First-principles data

Q: What does r²SCAN+U give for CaSnVF₆ [P3̄1c]?
A: The electron density of states mass is 0.55 m_e, the effective density of conduction states at 300 K is 1e+19 per cm³, the distance to the next conduction band of its spin is 0.98 eV, the distance to the conduction bottom of the other spin is 0.10 eV, the hole density of states mass is 22 m_e and the effective density of valence states at 300 K is 2.6e+21 per cm³.

Task: estimate the r2SCAN result for Pt₇SnSi₂ [I4/mmm].
Answer: resistivity times mean free path along worst axis 18.9 ×10⁻¹⁶ Ω m²

Q: What does r²SCAN+rVV10 give for BaUP₂S₈ [P4₂/mbc]?
A: The effective density of valence states at 300 K is 5.2e+20 per cm³, the distance to the next valence band of its spin is 0.00 eV and the distance to the valence top of the other spin is 0.66 eV.

Q: What does r2SCAN give for HfNb2Ge2 [P4/mbm]?
A: The volume is 17.2 Å³ per atom.